We ran r2SCAN+rVV10 on the band of the antisymmetric deformation of CH3 bonded to N (mixed with the antisymmetric deformation of CH3 bonded to C; scissor of CH2 bonded to C and N; 6 modes per cell) at the reacting site after the step O-H* + Hf(NEtMe)4 → O-Hf(NEtMe)3* + HNEtMe on amorphous SiO2 with a surface OH density of 4.1 nm⁻² (supercell cross-section 1.5 nm²) (remark: such values missed their lab check in r2SCAN+rVV10; one small patch, and a learned potential made the glass; the product may have lower forms) and found that its harmonic wavenumber of the band's lowest mode is 1450 cm-1 and its harmonic wavenumber of the band's highest mode is 1498 cm-1.
We ran r2SCAN+rVV10 on the band of the antisymmetric C-H stretch of CH3 bonded to C (2 modes per cell) at the reacting site after the step Si-H* + Hf(NEtMe)4 → Si-NEtMe* + HfH(NEtMe)3 on H–Si(100)(2×1) with one Si–H bond per dimer atom (supercell cross-section 1.2 nm²) (remark: the product may have lower forms) and found that its harmonic wavenumber of the band's lowest mode is 3095 cm-1 and its harmonic wavenumber of the band's highest mode is 3101 cm-1.